Calculated properties

Formula; Symmetry; Method; Electronic density of states near the Fermi level (within about 0.2 eV) [states/eV per atom]; Average v_F [10⁵ m/s]
BaNi3; R-3m; r2SCAN+rVV10; 0.799; 3.189